First-principles data

uncovered (0001) face of cobalt, S atom (bonded to 2 H, and to 2 Co of the surface) of intact adsorbed H2S, surface coverage 1.19 nm⁻² by PBEsol ΔSCF on r2SCAN+rVV10 geometries (remark: not checked against measurements; at best metastable, as a reacted form is lower) => core-level S 2p3/2 binding-energy shift (relative to S bonded to 2 H in gaseous H2S, after adding the adsorbate-free surface's work function) -1.13 eV